Within DFT-PBEsol, hexagonal LaNiCuSi (space group P63mc) (remark: without LO-TO splitting) is found to have a top optical phonon of 357 cm⁻¹.

Within r2SCAN-L, HfTaIn4 (space group P4/mmm) (-2% biaxial strain in the (001) plane) is found to have a volume of 22 Å³ per atom.